First-principles data

orthorhombic Zr₃Ga₄ (Immm), +1% isotropic strain within the (001) plane; r2SCAN meta-GGA; lattice constant a 3.860 Å; lattice constant b 3.949 Å; lattice constant c 17.38 Å; density 6.927 g/cm³; mean distance to the nearest neighbour 2.593 Å; shortest distance from Zr to its first shell of neighbours 2.795 Å
monoclinic SnPtS₂Te₂ (P2/m), +1.2% isotropic strain within the (001) plane; rev-vdW-DF2; lattice constant a 5.809 Å; lattice constant b 3.979 Å; lattice constant c 6.627 Å; density 6.906 g/cm³; mean distance to the nearest neighbour 2.560 Å; shortest distance from Pt to its first shell of neighbours 2.413 Å
rhombohedral zinc nitride (R-3c); r2SCAN meta-GGA; lattice constant a 5.279 Å; lattice constant c 14.05 Å; density 6.584 g/cm³; mean distance to the nearest neighbour 2.015 Å [expt.: Zn3N2 (cubic D5_3 type, Ia-3): density 6.22 g/cm³]
monoclinic ordered ZrPtSn₀.₂₅Ge₀.₂₅Si₀.₅ (Pm), uniaxially strained by -1.2% along [001]; HSE06 hybrid DFT; lattice constant a 7.566 Å; lattice constant b 4.381 Å; lattice constant c 7.475 Å; density 9.874 g/cm³; mean distance to the nearest neighbour 2.617 Å; shortest distance from Ge to its first shell of neighbours 2.663 Å